r2SCAN run on orthorhombic Ti6CrFe5N2 (space group Imma, #74) finished: formation energy from the elements = -0.68 eV/atom
r2SCAN run on rhombohedral Sr7Sc6ZrO18 (space group R-3, #148) finished: modulus of rigidity (G) = 24 GPa, Young modulus = 67 GPa